Computed values

At the r2SCAN with semicore states level, an In atom (bonded to 5 O at 2.07 to 2.29 Å) in a-In–Ga–Zn–O with cation ratio In:Ga:Zn = 2:3:1 (melt-quench model no. 1, without defects) (remark: such values missed their lab check, which had only other elements; a learned potential made the glass) shows a ¹¹⁵In C_Q of -130 MHz.

At the LAK on r2SCAN geometries level, an In atom (neighbours O at 2.07, 2.13, 2.15, 2.16, 2.24 and 2.37 Å; nearest metal Zn at 2.94 Å; 2.81 Å from the defect) at interstitial H (charge +1; as a hydroxyl; nearest metals In at 2.5 Å, In at 2.6 Å, In at 2.8 Å, Ga at 3.1 Å and In at 3.1 Å) in amorphous In-Ga-Zn oxide (In:Ga:Zn = 4:1:1) (remark: such values missed their lab check, which had only other elements; a learned potential made the glass) shows a ¹¹⁵In C_Q of 233 MHz and an asymmetry parameter η of the electric field gradient tensor of 0.75.

According to HSE06 on r2SCAN geometries, an In atom (with a share of the trapped electrons; neighbours O at 2.17, 2.24, 2.24 and 2.30 Å; nearest metal Zn at 2.71 Å; 3.9 Å from the defect) at interstitial H (charge -1; as a hydroxyl; nearest metals In at 2.6 Å, Zn at 2.7 Å, In at 2.7 Å, In at 2.7 Å and In at 2.8 Å) in a-In–Ga–Zn–O with cation ratio In:Ga:Zn = 2:1:2 (remark: such values missed their lab check, which had only other elements; a learned potential made the glass; it may ionize in a larger cell; metals trap two of the electrons, and in HSE06 such forms are almost never as stable as charge +1; includes a lasting rearrangement of the glass) has a ¹¹⁵In C_Q of -284 MHz and an asymmetry parameter η of the electric field gradient tensor of 0.48.

At the LAK on r2SCAN geometries level, an In atom (bonded to 6 O at 2.13 to 2.28 Å) in amorphous In-Ga oxide (In:Ga = 1:2) (defect-free, quenched sample 1) (remark: such values missed their lab check, which had only other elements; a learned potential made the glass) shows a ¹¹⁵In C_Q of 98 MHz.

According to HSE06 on r2SCAN geometries, an In atom (bonded to 4 O; to 5 O without the defect; 2.67 Å from the defect) at an O vacancy holding one H (charge -1; as H on metal; the missing O was bonded to 4 In; nearest metals In at 1.9 Å, In at 2.4 Å, In at 2.7 Å, In at 2.9 Å and In at 3.5 Å) in a-In–Ga–Zn–O with cation ratio In:Ga:Zn = 2:1:1 (remark: such values missed their lab check, which had only other elements; a learned potential made the glass; it may ionize in a larger cell; metals trap two of the electrons, and in HSE06 such forms are almost never as stable as charge +1) has a ¹¹⁵In C_Q of -274 MHz.

At the LAK on r2SCAN geometries level, an In atom (bonded to 6 O; 3.63 Å from the defect) at an O vacancy holding one H (charge +1; as H on metal; the missing O was bonded to 2 In and 2 Ga; nearest metals Ga at 2.0 Å, In at 2.1 Å, Ga at 2.3 Å, In at 2.7 Å and Ga at 3.3 Å) in amorphous In-Ga oxide (In:Ga = 3:1) (remark: such values missed their lab check, which had only other elements; a learned potential made the glass) shows a ¹¹⁵In C_Q of -96 MHz.

At the LAK on r2SCAN geometries level, an In atom (bonded to 6 O; 3.43 Å from the defect) at an O vacancy (charge 0; the missing O was bonded to 2 In and 1 Zn; nearest metals In at 1.7 Å, In at 1.9 Å, Zn at 2.1 Å, In at 3.4 Å and In at 3.5 Å) in a-In–Ga–Zn–O with cation ratio In:Ga:Zn = 10:1:1 (remark: such values missed their lab check, which had only other elements; a learned potential made the glass; it may ionize in a larger cell) shows a ¹¹⁵In C_Q of -271 MHz.

According to HSE06 on r2SCAN geometries, an In atom (bonded to 6 O at 2.06 to 2.61 Å) in a-In–Ga–Zn–O with cation ratio In:Ga:Zn = 5:1:3 (melt-quench model no. 3, without defects) (remark: such values missed their lab check, which had only other elements; a learned potential made the glass) has a ¹¹⁵In C_Q of -289 MHz.

According to LAK on r2SCAN geometries, an In atom (bonded to 5 O at 1.99 to 2.41 Å) in a-In–Ga–Zn–O with cation ratio In:Ga:Zn = 1:1:4 (melt-quench model no. 3, without defects) (remark: such values missed their lab check, which had only other elements; a learned potential made the glass; the sign means little, as η is near 1) has a ¹¹⁵In C_Q of 326 MHz.

At the r²SCAN level, an In atom (neighbours O at 2.02, 2.08 and 2.11 Å; H at 1.82 Å; nearest metal Ga at 2.96 Å; 1.82 Å from the defect) at an O vacancy holding one H (charge +1; as H on metal; the missing O was bonded to 2 In, 1 Ga and 1 Zn; nearest metals In at 2.1 Å, In at 2.2 Å, Ga at 2.2 Å, Zn at 2.6 Å and Zn at 3.6 Å) in a-In–Ga–Zn–O with cation ratio In:Ga:Zn = 1:3:2 (remark: such values missed their lab check, which had only other elements; a learned potential made the glass; the sign means little, as η is near 1) shows a ¹¹⁵In C_Q of 237 MHz and an asymmetry parameter η of the electric field gradient tensor of 0.96.

At the HSE06 on r2SCAN geometries level, an In atom (bonded to 5 O at 2.08 to 2.26 Å) in amorphous oxide of In and Ga in the atomic ratio 1:5 (melt-quench model no. 1, without defects) (remark: such values missed their lab check, which had only other elements; a learned potential made the glass) shows a ¹¹⁵In C_Q of -320 MHz.

At the LAK on r2SCAN geometries level, an In atom (bonded to 6 O at 2.11 to 2.39 Å) in a-In–Ga–Zn–O with cation ratio In:Ga:Zn = 3:2:1 (melt-quench model no. 2, without defects) (remark: such values missed their lab check, which had only other elements; a learned potential made the glass) shows a ¹¹⁵In C_Q of -157 MHz.